First-principles data

rhombohedral SrRhZnIn (112̄0) (space group R3m), 6.6 Å film | PBEsol | D(E) averaged from about 0.2 eV below to about 0.2 eV above E_F 0.617 states/eV per atom